Simulation summary

| Crystal | Symmetry | Case | Functional | Remark | Result |
|---|---|---|---|---|---|
| 4H-SiC | P63mc | vanadium (V, which isn't a vacancy) on Si's site next to a vacancy of C, on the hexagonal site of C and the quasi-cubic site of Si, net spin 0 μB at charge -1 and 1 μB at charge -2, in a metastable form at charge -1 | r2SCAN meta-GGA | may be a broken-symmetry spin state; such barriers missed their lab check, and real ones can be far lower | classical electron capture barrier at charge -1 from the configuration coordinate diagram 0.07 eV; activation barrier for capture of an electron at charge -1, Marcus model 0.07 eV; Eb (Marcus), hole capture, q = -2 1.72 eV |
| Al2 Au1 | No. 225 | palladium dopant on a gold site | PBEsol on r2SCAN geometries | not checked against measurements | dissolution energy of Pd with elemental bulk Pd and Au as reference states -0.58 eV |
| non-crystalline Ga-Zn oxide of metal composition Ga:Zn = 1:2 | - | O atom (bonded to 3 Ga at 1.83 to 1.88 Å), pristine, quenched model 3 | r2SCAN meta-GGA | such values missed their lab check; a learned potential made the glass | NQCC C_Q for ¹⁷O 5.23 MHz; asymmetry parameter of the nuclear quadrupole interaction 0.34 |
| Ni1 Si2 | No. 225 | osmium interstitial | RPBE on r2SCAN geometries | not checked against measurements; it pushes an atom of Ni off its site | heat of solution of Os from bulk osmium 0.64 eV |
| germanium (110) surface, fully hydrogen-terminated with one H per top Ge atom, after adsorbing 0.7 HF per nm² | - | periodic surface cell, 1.36 nm² in area | r2SCAN+rVV10 | a rebuilt layer, which a real surface needn't reach | ⟨q_Bader⟩ before modification, surface Ge sites taking up 1 added F 0.31 e; q_Ge from Bader analysis, averaged over surface Ge with 1 bonded added F, after modification 0.99 e; mean d(Ge–Ge) of intact back bonds, pre-modification, surface Ge receiving 1 added F 2.431 Å; mean bond distance from surface Ge carrying 1 added F to its back-bonded Ge neighbours, intact bonds, after modification 2.448 Å |
| Ru(0001), with a full layer of H in fcc hollows | - | C atom (in a molecule with no bond to the surface; bonded to 3 H and N; one of 4 alike) of intact adsorbed SiMe2(NMe2)2, coverage 0.99 per nm² | r2SCAN ΔSCF on r2SCAN+rVV10 geometries | its lab check passed, but had no case like this; at best metastable, as a reacted form is lower | BE(C 1s) relative to the Fermi edge with single-line experimental calibration 285.26 eV |
| surface-fluorinated (-111)-oriented monoclinic HfO₂ (fluorine areal density 18.3 nm⁻²) | - | O atom (bonded to O and 3 Hf of the surface) of adsorbed atomic O, coverage 0.76 × 10¹⁴ cm⁻² | HSE06 ΔSCF on r2SCAN+rVV10 geometries | not checked against measurements; the surface is metastable, as it has a lower form; a bond of the surface opens; less sure, as electrons probably drifted into a level that the hole pulls down | O 1s chemical shift referenced to the oxygen atom bonded to 2 H in the free H₂O molecule 0.78 eV |
| zircon (ZrSiO₄) | - | tantalum interstitial | DD-RSH-CAM | a lower state may be missing; spin-orbit coupling matters here, and is left out; less sure for a partly filled d or f shell; a charge may not be stable; the carriers may be the host's own; this method missed its lab check | (3-/5-) CTL above the VBM 7.85 eV; (3-/5-) CTL below the CBM 0.15 eV |
| amorphous In-Ga-Zn oxide (In:Ga:Zn = 10:1:1) | - | In atom (with a share of the trapped electrons; neighbours O at 2.15, 2.17 and 2.22 Å; nearest metal In at 2.98 Å; 1.74 Å from the defect) at an O vacancy holding one H (charge -1; as H on metal; the missing O was bonded to 4 In; nearest metals In at 1.7 Å, In at 1.9 Å, In at 2.6 Å, In at 2.6 Å and In at 4.0 Å) | r2SCAN meta-GGA | not checked against measurements; a learned potential made the glass; it may ionize in a larger cell; metals trap two of the electrons, and in HSE06 such forms are almost never as stable as charge +1; without the cell's charged background, about 0.2 eV higher per unit of positive charge; with the core hole its sign may differ | In 1s binding energy shift in the initial-state approximation, relative to the In mean in the pristine film 0.47 eV; initial-state ΔBE(In 1s) vs. the same atom without the defect -0.28 eV |
| clean Si(001)-2×1 | - | band of the scissor of AsH2 bonded to Si (one mode per cell) at the reacting site after the step AsH3(g) → AsH2* + H* (at the two atoms of one dimer (bare Si and bare Sn)), 2.4 nm² cell | DFT (PBEsol) | the product may have lower forms | ω_harm 921 cm⁻¹ |
| bare GaN(10-10) | - | ordered monolayer of the carboxylic acid C3H6O2 (R-COOH → RCOO* + H*, R = ethyl, H* on a surface anion), 3.04 molecules per nm², 1 per cell | rev-vdW-DF2 | this kind of calculation missed its lab check | monolayer thickness (top atom of the uncoated surface to top atom of the molecules, excluding H) 3.6 Å |
| bare TiC(100) | - | ordered monolayer of the phosphonic acid C4H11O3P (R-PO(OH)2 → RPO3H* + ½ H2, R = butyl), 3.57 molecules per nm², 1 per cell | rev-vdW-DF2 | this kind of calculation missed its lab check; such changes were mostly too negative | work-function modification Δϕ due to the coating -0.18 eV |
| pristine (111) facet of Al | - | ordered monolayer of the alkyne C14H26 (R-C≡CH → RCC* + ½ H2, R = dodecyl), 3.63 molecules per square nanometre, with 1 in the computational cell | r2SCAN+rVV10 on rev-vdW-DF2 geometries | this kind of calculation missed its lab check; such changes were mostly too negative; a thicker slab binds a little more weakly | work-function modification Δϕ due to the coating -1.31 eV |
| a bilayer of PtSSe (Se-Pt-S from the bottom) on SnS2 in AbC CaB stacking | - | sites lettered from the bottom, anions in capitals, strained to a common lattice | HSE06-D3(BJ) on r2SCAN+rVV10 geometries | not checked against measurements; sensitive to the layer spacing, which this method didn't relax | energy difference ΔE from the AbC AbC configuration 132.75 meV per unit cell |
| zinc-blende GaAs | F-43m | Be on Ga's site next to S on As's site, charge 0, C3v symmetry, local vibrational mode: the highest of 2, 2-fold degenerate | r2SCAN meta-GGA | - | harmonic vibrational wavenumber 473 cm⁻¹; harmonic vibrational frequency (64-site supercell, single k-point) 476 cm⁻¹ |
| amorphous In-Ga-Zn oxide (In:Ga:Zn = 2:3:1) | - | Ga atom (bonded to 4 O; to 5 O without the defect; 3.53 Å from the defect) at interstitial H (charge -1; as a hydroxyl; nearest metals In at 2.6 Å, Ga at 2.8 Å, In at 2.9 Å, Ga at 3.0 Å and In at 3.1 Å) | r2SCAN meta-GGA | such values missed their lab check; a learned potential made the glass; metals trap two of the electrons, and in HSE06 such forms are almost never as stable as charge +1; includes a lasting rearrangement of the glass; the sign means little, as η is near 1 | ⁷¹Ga quadrupolar coupling constant C_Q -16.3 MHz; asymmetry parameter of the nuclear quadrupole interaction 1 |